DFT results

Ta₆Nb₅ (100) surface (space group C2/m, No. 12), 17.6 Å film by rev-vdW-DF2 -> electron work function 3.74 eV
CaY₂Al₉ (space group R3̄m, No. 166), point defect Lu_Y, 1 in 8 by DFT-LDA (remark: doubtful: it includes the strain energy of another functional's geometry) -> substitution energy 0.21 eV
CdI2-type zirconium(IV) telluride, point defect Sc_Zr, 1 in 9 by OFR2 (remark: doubtful: it includes the strain energy of another functional's geometry) -> substitution energy -0.33 eV
LaCuHf₂N₄ (space group Cmcm, No. 63) by r²SCAN -> hole effective mass (harmonic mean over directions) 0.610 m_e, G_VRH 119.8 GPa, Young's modulus (Voigt–Reuss–Hill average) 300.7 GPa, Poisson's ratio (Voigt–Reuss–Hill average) 0.255, speed of sound (longitudinal, polycrystalline) 6.011 km/s, transverse elastic wave velocity in the polycrystal 3.447 km/s
β-carborundum, point defect Te_Si, 1 in 16 by PET-OMat-S (machine-learned potential) -> substitution energy 5.59 eV
K₂LiScCl₆ (space group I4/m, No. 87) by HSE -> lattice constant a 7.002 Å, cell length c 10.29 Å, crystallographic density D_x 2.256 g/cc, average nearest-neighbor distance 2.647 Å, closest atom–atom distance 2.485 Å
dimagnesium silicate (Mg₂SiO₄) (space group Fddd, No. 70), (001) facet, 13.5 Å film by SCAN+rVV10 (remark: doubtful: it includes the strain energy of another functional's geometry) -> surface formation energy 1.44 J m⁻²
Cd₅S₂Se₃ (112̄0) surface (space group R3m, No. 160), 8.5 Å film by HSE -> valence band maximum below the vacuum level 6.38 eV
RhAsSe (space group P213) by HSE -> G_VRH 97.98 GPa, Young's modulus (Voigt–Reuss–Hill average) 241.6 GPa, elastic stiffness constant C11 323.0 GPa, elastic stiffness constant C12 64.66 GPa, elastic stiffness constant C44 81.33 GPa, Poisson's ratio (Voigt–Reuss–Hill average) 0.233
Na2CdSTe (space group P3m1), (11-20) surface, 9.1 Å film by MS-PBEl -> calculated min. direct gap 2.171 eV
MnCoS2 (space group P-4m2) by HSEsol -> electronic DOS in a window of about ±0.2 eV centered on the Fermi energy 0.182 states/eV per atom, mean carrier speed at the Fermi energy 5.764 10⁵ m/s
cubic calcium zirconium hexafluoride (001) surface (space group Fm3̄m, No. 225), 12.8 Å film by r²SCAN+D3(BJ) -> valence band maximum below the vacuum level 9.85 eV